crystal & symmetry & case & functional & remark & isotropic hyperfine parameter a for ²⁷Al [MHz] & ²⁷Al anisotropic hyperfine constant b (A∥ = a + 2b) [MHz] \\
\hline
2H-AlN & - & substitutional Ir impurity at the Al site, charge +1, spin 1/2, about C1 symmetry, nucleus: Al with 4 N at 1.88 to 1.89 Å, 3.23 Å from the atom with the most spin & PBEsol on HSE06 geometries & the isotropic part lacks core polarization & 26.5 & 2.24 \\
theta-Al2O3 & C2/m & vacancy of Al next to interstitial H, charge -1, spin 1/2, on the Al site with 4 O at a mean 1.77 Å, about Cs symmetry, nucleus: Al with 4 O at 1.73 to 1.79 Å, 3.19 Å from the atom with the most spin & DD-PBE0 on HSE06 geometries & the isotropic part lacks core polarization & -0.42 & 0.60 \\